Calculated properties

[vdW-DF3-opt2] Ti₂Co₂Ag (P4/mbm, no. 127): average volume per atom = 13.6 Å^3/atom
[PET-OMat-S (machine-learned potential)] KSnH (P2₁/m, no. 11): lowest zone-center optical phonon frequency (negative if imaginary) = 66.96 1/cm
[DFT (PBEsol)] Ti₃SnC (Pm3̄m, no. 221), using the Ti₃AlC cell parameters: calculated energy gap = 0.00 eV
[WC] RuAl₂ (I4/mmm, no. 139), under uniaxial strain of +2% in the [110] direction: strain-induced change in total energy = 5.120 meV atom⁻¹, uniaxial stress (tension positive) = 5.852 GPa
[r2SCAN meta-GGA] ordered Hf₁.₅Ti₀.₅N (Amm2, no. 38), (001) in-plane biaxial strain of +1%: average volume per atom = 14.7 Å^3/atom
[DFT (PBEsol)] K₂BaTa₂O₇ (I4/mmm, no. 139): elastic tensor component C13 = 46.72 GPa, elastic tensor component C33 = 136.9 GPa, elastic tensor component C44 = 33.44 GPa, Poisson's ratio from the Hill-averaged bulk and shear moduli = 0.264, longitudinal sound velocity v_l (polycrystalline) = 5.348 km/s, polycrystalline shear wave velocity = 3.028 km/s
[SevenNet-l3i5 (machine-learned potential)] LaScAl4 (Pmma): average volume per atom = 20.6 Å^3/atom
[SevenNet-l3i5 (machine-learned potential)] Ba₂Mg₆Si₂Ge (Cm, no. 8): average volume per atom = 26.6 Å^3/atom
[vdW-DF-cx] Ta8Sn (I4/mmm): average DOS within approximately ±0.2 eV of the Fermi level = 1.047 states/eV per atom
[MGGAC] ordered GaP₀.₂₅As₀.₂₅Sb₀.₅ (I4̄2m, no. 121) (remark: doubtful): m_e* = 0.35 mₑ
[r2SCAN meta-GGA] Tl₃GaAlSb₅ (Imm2, no. 44), (010) in-plane biaxial strain of -1.6%: average volume per atom = 33.2 Å^3/atom
[DFT (PBEsol)] Nd₂FeCrO₆ (P4/mmm, no. 123): average volume per atom = 10.8 Å^3/atom
[DFT-LDA] MoTiGaC (P3̄m1, no. 164), using the MoCrGaC cell parameters: average DOS within approximately ±0.2 eV of the Fermi level = 0.298 states/eV per atom
[r2SCAN+rVV10] ordered Hf₀.₅Zr₀.₅CuGa (P6̄m2, no. 187), ordering with P6̄m2 symmetry, 50% of pairs unlike: calculated energy gap = 0.00 eV
[rev-vdW-DF2] sulfur (P2₁/c, no. 14), biaxially strained by +2% in the (010) plane, cell otherwise fixed: calculated energy gap = 2.08 eV [experimental value: unstrained S (Fddd): band gap = 2.6 eV (300 K)]
[HSE06+D3] In4Ga2Te3Se3 (P3m1), at 8 GPa: average volume per atom = 25.8 Å^3/atom
[r2SCAN+rVV10] NiTa₂Cl₁₂ (P1̄, no. 2), under uniaxial strain of -1.2% in the [100] direction: largest on-site spin moment = 1.607 μ_B, strain-induced change in total energy = 0.495 meV atom⁻¹, uniaxial stress (tension positive) = -0.570 GPa
[rev-vdW-DF2] GeSc₄Se₇ (P3̄m1, no. 164), under uniaxial strain of +0.75% in the [112̄0] direction: calculated smallest valence-to-conduction band gap at the same k-point = 1.339 eV
[DFT (PBEsol)] V₂CoIrSi₂ (P4̄m2, no. 115) (remark: without LO-TO splitting): highest Γ-point phonon frequency = 414 1/cm
[HISS] Sc₄AgNi₂Cd (R3̄m, no. 166): average DOS within approximately ±0.2 eV of the Fermi level = 0.496 states/eV per atom
[optB88-vdW] TaAu₂ (Immm, no. 71): formation energy = -0.09 eV atom⁻¹
[HSE12s] cubic antiperovskite Ca₃GeO (Pm3̄m, no. 221), (001) in-plane biaxial strain of +2% (remark: doubtful): median optical transition energy E_med = 2.746 eV
[AM05] MgNbRh₂ (Fm3̄m, no. 225): calculated energy gap = 0.00 eV
[HSE06 hybrid DFT] Fe₂PdPt₆ (C2/m, no. 12): calculated energy gap = 0.00 eV